Calculated properties

| Crystal | Case | Theory | Remark | Si 2p3/2 binding energy (referenced to the vacuum level of the adsorbate-free surface, calibrated to one measured line) [eV] |
|---|---|---|---|---|
| hydroxylated α-Al₂O₃(0001) (15.3 bridging OH/nm²) | Si atom (in Cl4Si2; bonded to 3 Cl and Si) of the adsorbed product of the step O-H* + O-Si(SiCl3)Cl2* → (O)2Si(SiCl3)Cl* + HCl (earlier: Si2Cl6 binds at O-H and loses Cl as HCl; SiCl3 = trichlorosilyl), surface coverage 0.73 nm⁻² | HSE06 ΔSCF on r²SCAN+rVV10 geometries | its lab check passed, but had no case like this; the product may have lower forms | 107.16 |